DFT results

formula, system, functional, remark, Mayer's bond order for the new iridium-chlorine bond in the reaction product
vapor-phase oxidative insertion of the acetylacetonate complex Ir(acac) into SiH2Cl2 yielding Ir(SiH2Cl)(acac)Cl, acac: acetylacetonate, ωB97X-D3(BJ), "a species has a lower, rearranged form; an atom bridges the metal and another atom in the product", 0.82